{"compound": "clean InN(0001)-(2×2) surface with In adatoms", "system": "reaction B(C2H5)3(g) → B(C2H5)2* + C2H5* (dissociative adsorption; B(C2H5)2 goes to the In adatom and C2H5 to the In rest atom) at an adatom and the nearest rest atom (bare In and bare In), 1.30 nm² surface cell", "method": "r²SCAN+rVV10", "TS distance between the B and In atoms that become bonded [Å]": 2.48, "TS distance between the C and In atoms that become bonded [Å]": 2.33, "d(B–C) at the TS (bond cleaved) [Å]": 2.02, "minimum possible magnitude of the imaginary frequency at the saddle point [cm⁻¹]": 403}